Task: estimate the r²SCAN on r²SCAN+rVV10 geometries result for a surface C atom (bonded to 2 H and O, and to O of the adsorbate; 0.1 Å below the adsorbate-free surface's top heavy atom) beside reacted atomic O (turned into OH (with H from the slab, on C)) on α-cristobalite SiO2(101) with 4.9 OCH3 per nm² (coverage 0.61 per nm²) (remark: other products may be lower).
Answer: ground-state Bader charge of C 1.13 e and C Bader charge (core-hole state, incl. hole charge) -0.01 e

Task: estimate the rev-vdW-DF2 result for hydrogen abstraction from H2O* by acac*, yielding OH* and Hacac*, on Rh(100) (Hacac: acetylacetone (enol), acac: acetylacetonate).
Answer: O-H separation at the saddle point for the dissociating bond 1.21 angstrom, r(O···H) of the newly forming bond in the transition structure 1.25 angstrom, transition-state imaginary-mode wavenumber with immobile slab atoms, sign dropped 859 cm-1, net QTAIM charge on the adsorbate in the transition state -0.94 e and zero-point energy correction to the forward activation energy -0.10 eV